crystal	symmetry	system	functional	remark	result
rhombohedral YOF	-	Ti on the Y site	r²SCAN	-	QTAIM charge of the Ti atom with the defect in the +1 charge state 2.27 e; QTAIM charge of the Ti atom with the defect in the 0 charge state 2.00 e; QTAIM charge of the Ti atom with the defect in the -1 charge state 1.61 e
RuAl	Pm-3m	step along [001] on the (110) surface, unreconstructed, one layer high, from the vicinal (210) surface with terraces 6.3 Å wide, second lowest-energy edge termination in PBEsol at midway chemical potentials, whose least coordinated atom is Ru with 8 neighbours, with 0.5 fewer Al atoms per period than the crystal and its terraces would have	GGA-PBEsol	-	decrease in step formation energy per step period upon structural relaxation 156 meV; excess broken bonds over the flat terrace per repeat unit of the step edge (bond length ≤ 3.09 Å) 2; unit cell length along the step edge 2.98 angstrom; h_step 2.11 angstrom
hydroxylated α-cristobalite SiO2(101) with 4.9 single silanols per nm²	-	reaction O-Zr(C5H5)(NMe2)2* + H2O + H2O → O-Zr(C5H5)(NMe2)(OH)* + HNMe2 + H2O (co-reactant's ligand exchange; following O-H* + ZrCp(NMe2)3 → O-Zr(C5H5)(NMe2)2* + HNMe2; the grafted Zr is bonded to one O of the surface), in-plane supercell area 1.63 nm²	r2SCAN+rVV10	not checked against measurements	coadsorption energy Eco-ads of both molecules before they react, negative if bound -1.43 eV; E(separated products) − E(separated reactants) -0.46 eV; ΔE_rxn from the separated reactants to the separated products, at the most favourable site found -0.55 eV; reaction energy from separated reactants to adsorbed products, before desorption -1.54 eV; total desorption energy for the two gaseous byproducts 1.08 eV
SiMe3(NMe2) adsorbed on amorphous InGaZnO4 with 6.9 OH per nm²	-	adsorbed without dissociation, 0.86/nm²	RPBE-D3//r2SCAN+rVV10	not checked against measurements; one small patch, and a learned potential made the glass; the surface is metastable, as it has a lower form	adsorption energy, defined as E(adsorbate/surface) − E(surface) − E(free adsorbate) -1.02 eV
amorphous In2O3 (a-In2O3)	-	O atom (bonded to 3 In; 3.13 Å from the defect) at interstitial H (charge -1; as a hydroxyl; nearest metals In at 2.9 Å, In at 2.9 Å, In at 2.9 Å, In at 3.0 Å and In at 3.0 Å)	HSE06 on r2SCAN geometries	such values missed their lab check; a learned potential made the glass; it may ionize in a larger cell; metals trap two of the electrons, and in HSE06 such forms are almost never as stable as charge +1; includes a lasting rearrangement of the glass	¹⁷O quadrupolar coupling constant C_Q 5.70 MHz
short-circuited capacitor of tetragonal P4mm BaTiO3(001) with Ru-terminated RuAl(001) electrodes	-	thickness 17 cation planes, terminated by TiO2, RuAl in the CsCl structure strained to match the ferroelectric, abrupt junctions, single-domain state	RPBE on r2SCAN+rVV10 geometries	not checked against measurements; the electrode is strained by up to 5.9%; carriers spilled into the film in r2SCAN+rVV10, so barriers and fields reflect a pinned band edge, not the interface	electric field in the film perpendicular to the interfaces (positive in the polarisation direction) -2.0 MV/cm
3C-SiC	F-43m	Ni on the Si site, in the q = +2 charge state	PBEsol (partly with r2SCAN force constants) + T-matrix	not checked against measurements; the defect's scattering is probably a little low; a weak resonance can come from the cell's size; from a small supercell, whose images affect the defect strongly	ν_res for phonon scattering 5.9 THz
adsorbed Mo monomer on compressively strained Co(0001) (1.5%, biaxial)	-	-	r2SCAN+rVV10	not checked against measurements	hopping barrier along the easiest diffusion direction 0.203 eV
heavily cadmium-doped GaN (P63mc, 2.78% of the gallium replaced, 1.2×10²¹ dopant atoms/cm³)	-	periodic charge-neutral doping, pristine r2SCAN lattice constants, SOC not included	LAK on r2SCAN geometries	not checked against measurements; its carriers are neither clearly free nor bound; the valence band edge is ill-defined	calculated average energy above Ev of the dopant-induced gap band in the minority-spin channel 0.18 eV; calculated bottom of the in-gap minority-spin impurity band, measured from the valence band maximum 0.09 eV; calculated minority-spin in-gap impurity band maximum above the valence band edge 0.31 eV; occupancy of the minority-spin in-gap impurity band 17 %; fraction of the minority-spin in-gap impurity band localized on Cd 11 %; proportion of the impurity-induced minority-spin gap states on the cadmium atom's nearest neighbours 42 %
gas-phase dissociative electron attachment e⁻ + GeMe3(OPh) → GeMe2(OPh) + CH3⁻	-	-	B2GP-PLYP-D3(BJ)//ωB97X-D3(BJ)	not checked against measurements	thermochemical reaction threshold ΔE(0 K) 3.42 eV
(0001)-cut slab of B4 (wurtzite, P63mc) AlN with 3 cationic layers and vacuum on both sides	-	2×2 cell, with 1 × (N³⁻ added on the positive face and N³⁻ taken off on the negative face) per 33 Å² cell	r2SCAN+rVV10	not checked against measurements	average net cation charge from Bader analysis in cation layer 1, counted from the face with positive bound charge 2.37 e; average net cation charge from Bader analysis in cation layer 2, counted from the face with positive bound charge 2.41 e; average net cation charge from Bader analysis in cation layer 3, counted from the face with positive bound charge 2.28 e
gaseous SbBr	-	name: antimony monobromide	r2SCAN-D4//ωB97X-D3(BJ)	not checked against measurements	first vertical ionization energy 8.34 eV; adiabatic ionization energy (AIE) 8.30 eV; VEA 1.37 eV; EA_ad 1.51 eV; VDE of the anion 1.56 eV